We ran r2SCAN+rVV10 on the reaction C (second layer) + Si (top layer) → C (top layer) + Si (second layer) (direct exchange between the top two layers; the two bonded atoms swap places directly, with no adatom or vacancy to help) on H-terminated Si(001)-(2×1) under −3.0% in-plane strain (2.22 nm² cell) and found that its ZPE correction to the barrier is -0.01 eV and its change in the calculated reaction energy on including ZPE is 0.08 eV.